DFT results

At the RPBE//rev-vdW-DF2 level, CH3C(O)2CHC(CH3)O* → acac* + O* on the Ru(0001) surface (acac: acetylacetonate) shows a transition-state energy relative to the adsorbed reactant of 0.23 eV.
At the DFT-r2SCAN level, Sn incorporated on the Zr sublattice in rock-salt zirconium(III) nitride (space group Fm-3m) (remark: not checked against measurements) shows a one third of the trace of the isotropic elastic dipole tensor, Tr(P)/3 (positive if the defect expands the lattice) of 4.3 eV.
According to r²SCAN+rVV10, polar orthorhombic Hf0.5Zr0.5O2 (space group 29) with cation-site Gd at 12.5% and compensating O vacancies on 3.12% of the O sublattice (ε_biax = 0%, (111) film, one Hf14Zr14Gd4O62 SQS, monodomain, axes: 1 long, 3 along P (P = 0 in fluorite)) (remark: not checked against measurements) has an elastic constant C11 of 330 GPa, an elastic constant C22 of 375 GPa, an elastic constant C33 of 378 GPa, an elastic constant C23 of 131 GPa, an elastic constant C13 of 115 GPa and an elastic constant C12 of 143 GPa.
According to PBE0-D3(BJ), the gas-phase reaction InMe2(nBu) → InHMe2 + C4H8 (C4H8: 1-butene) has a modulus of the imaginary harmonic frequency of the transition structure of 814 1/cm, a TS C-H bond distance (cleaving bond) of 1.708 angstrom, a TS In-C bond distance (cleaving bond) of 2.372 angstrom and a d(In-H) of the forming bond in the transition state of 1.869 angstrom.